Calculated properties

Task: estimate the r2SCAN+U result for Cs2U(PO4)2 [P-3m1].
Answer: electron effective mass in the ab plane 7.7 m0

Q: What does r2SCAN with spin–orbit coupling give for SrTiO3 [Imma]?
A: The valence-band spin-splitting energy is 0.00 meV, the valence-band spin-splitting strength αv is 0.00 eV Å, the conduction band spin-splitting energy is 0.00 meV and the spin-splitting strength α in the conduction band is 0.00 eV Å.